Compound & Symmetry & System & Method & Remark & Result & experiment \\
\hline
Ga5BN4As2 & P3m1 & - & PET-MAD-S 1.6 (machine-learned potential) & - & frequency of the lowest Γ-point optical mode (negative values denote imaginary frequencies) 50.00 cm⁻¹ & - \\
Ti2TaNb3N6 & Cm, no. 8 & +2.4% biaxial strain in (100), no Poisson relaxation & PBE & doubtful: the average over energy may be far from the value at the Fermi level itself, and can even change the other way & density of states within about 0.4 eV of the Fermi energy 0.458 states/eV per atom & - \\
BaScGeH & P-6m2, no. 187 & - & PBEsol & - & E_form -0.6 eV atom⁻¹ & - \\
PdNiGe2 & P21/c & +1.5% biaxial strain in the (001) plane & PBE & - & first-shell Ni bond distance (max.) 2.961 Å; lattice strain perpendicular to the (001) planes -1.807 % & - \\
Al2TaNbO8 & I-4m2, no. 119 & - & LDA & - & mean atomic volume 10 Å³ per atom & - \\
TiWO5 & Pmc21 & +2.25% shear strain between [001] and [010] & PBEsol & doubtful: the cell may not be fully relaxed & conduction-band effective mass 0.99 m0 & - \\
L10 FePt & - & (001) biaxial strain, ε = +1.6% & PBE & - & frequency of the lowest Γ-point optical mode (negative values denote imaginary frequencies) 155.5 cm⁻¹ & - \\
W4Mo & R-3m, no. 166 & - & PBEsol & - & cell length a 4.457 Å; c-axis lattice parameter 13.64 Å; mass per unit volume 17.65 g/cm³; mean NN distance 2.728 Å & - \\
ScAlN2 & P-3m1 & -0.75% biaxial strain in the (0001) plane & PET-OMAD-S (machine-learned potential) & without LO-TO splitting & ω_max(Γ) 749 cm⁻¹ & - \\
La2Si2O7 & P21/m, no. 11 & (001) biaxial strain, ε = +1% & r2SCAN & - & first-shell Si bond distance (max.) 1.679 Å & - \\
L12 Ni3Fe & Pm-3m, no. 221 & - & PBEsol & without LO-TO splitting & ω_max(Γ) 287 cm⁻¹ & - \\
CoP2O4 & P42/mbc, no. 135 & - & PBE+U & - & largest local spin magnetic moment μ_spin 2.730 Bohr magnetons & - \\
BaSc2ZrS4 & C2/m, no. 12 & (001) biaxial strain, ε = -0.75% & PBE & - & first-shell Zr bond distance (max.) 2.729 Å; lattice strain perpendicular to the (001) planes 0.790 % & - \\
tetragonal PbTiO3 & - & - & SCAN & - & calculated VBM–CBM gap 2.0 eV & - \\
zinc-blende CuBr & - & - & r2SCAN & - & calculated VBM–CBM gap 0.9 eV & band gap 3.05 eV (zinc blende, 298 K) \\
Ru2CoNiSi8 & C2/m, no. 12 & (001) biaxial strain, ε = -1% & PBE & - & density of states within about 0.4 eV of the Fermi energy 0.239 states/eV per atom; elastic strain energy 2.096 meV atom⁻¹; mean in-plane normal stress in the tension-positive convention -2.262 GPa & - \\
Ba2NbSnO6 & Fm-3m & at 6 GPa & MACE-MPA-0 (machine-learned potential) & - & mean atomic volume 14 Å³ per atom & - \\
Cr5B2Si & I4/mcm & - & PBEsol & - & density of states within about 0.4 eV of the Fermi energy 0.981 states/eV per atom & - \\
rutile TiO2 & P42/mnm & -3% biaxial strain in the (001) plane & PBEsol & - & lattice strain perpendicular to the (001) planes 2.244 % & - \\
Th2CeO6 & Immm, no. 71 & -1.6% uniaxial deformation along [001] & r2SCAN & - & cell length a 3.958 Å; b lattice parameter 5.562 Å; c-axis lattice parameter 11.58 Å; mass per unit volume 9.118 g/cm³; mean NN distance 2.369 Å; minimum distance from Ce to its nearest neighbors 2.354 Å & - \\
InGaNSb & R3m, no. 160 & - & PBEsol & - & density of states within about 0.2 eV of the Fermi energy 0.214 states/eV per atom & - \\
In2HfTiSi2 & P-3m1, no. 164 & - & SevenNet-0 (machine-learned potential) & without LO-TO splitting & ω_max(Γ) 221 cm⁻¹ & - \\
Sr4Cd4Pb3Te3 & Cm & - & PBE & - & minimum distance from Pb to its nearest neighbors 2.928 Å; first-shell Pb bond distance (max.) 3.187 Å & - \\
SiGe9 & Cm, no. 8 & - & PET-OMAD-S (machine-learned potential) & without LO-TO splitting & ω_max(Γ) 375 cm⁻¹ & - \\
ZrO2 & P42/nmc, no. 137 & - & LDA & - & average ε∞ 5.578; static refractive index n(0) averaged over directions 2.362; birefringence Δn (ne − no) -0.128 & electronic permittivity 4.9 (tetragonal, orientation average); ZrO2 (baddeleyite, P21/c): size of the birefringence 0.07 (single crystal, at 589 nm); ZrO2 (tetragonal, P42/nmc): refractive index 2.05 (film, visible region, approximate) \\
GeSi3C4 & P3m1, no. 156 & +1.5% uniaxial deformation along [0001] & PBEsol & - & conduction-band effective mass 0.35 m0 & - \\
Ga5AlPAs5 & P3m1 & +1.5% uniaxial strain along [1-100], other dimensions held & revPBE & - & calculated direct band gap 0.431 eV & - \\
MgPd6Au & P4/mmm, no. 123 & (110) biaxial strain, ε = +3% & PET-OMAD-S (machine-learned potential) & - & elastic strain energy 21.08 meV atom⁻¹; mean in-plane normal stress in the tension-positive convention 7.329 GPa & - \\
ZnPbO3 & C2/m, no. 12 & - & MACE-MPA-0+D3(BJ) (machine-learned potential) & - & E_form -1.2 eV atom⁻¹ & - \\
ZrWSe2Te2 & P2/m & - & rVV10 & - & calculated VBM–CBM gap 0.0 eV & - \\
HfMoO4 & P4/mmm, no. 123 & - & PBE0@PBE & not the ground state & net magnetization 0.3 μB/atom & - \\
PbGe2SiSe5 & Cm, no. 8 & - & PBE & - & cell length a 12.65 Å; b lattice parameter 5.779 Å; c-axis lattice parameter 9.029 Å; mass per unit volume 5.450 g/cm³; mean NN distance 2.522 Å; β angle of the conventional unit cell 134.3 ° & - \\